Computed values

According to the learned potential PET-MAD, at its own relaxed structure and not DFT's, O2TeTh2 in I4/mmm has a volume in a learned potential, at its own relaxed structure of 20.17 Å³ per atom, a formation energy in a learned potential, at its own relaxed structures of -3.035 eV per atom and an energy above rivals in a learned potential, at its own relaxed structures of -17 meV per atom.
At the r2SCAN's bands fitted to HSE06's (with spin-orbit coupling) level, MgHgO2 in P63/mmc (temperature: 300, bands: hse06, carriers: holes, doping: 19) shows a band gap of the bands used, in HSE06 with spin-orbit coupling of 3.16 eV.
According to r2SCANh, GaLa3 in Pm-3m has a density of 6.65 g/cm³.
At the r2SCAN level, orthorhombic GeN2Zn shows a calculated band gap of 2.30 eV. When it is measured, the band gap is 3.4 eV (photoluminescence).
At the r2SCAN+rVV10 level, HgMgP2S6 in R3 shows a mean electron mass of 0.39 m_e.
At the r2SCAN+D4 level, monoclinic AlNbO4 in C2/m shows an energy of formation of -3.13 eV/atom.
At the PET-OMat, Reuss's bound at 300 K (on a structure that the potential relaxed and DFT didn't) level, PrBr in P63/mmc shows a Reuss bulk modulus at 300 K by a learned potential of 37 GPa.
According to r2SCAN, AlKMo2O8 in P-4 has a density of 2.55 g/cm³ and a cohesive energy of 5.51 eV/atom. In experiments on AlKMo2O8 (P-3m1), the density is 3.42 g/cm³ (directly measured density).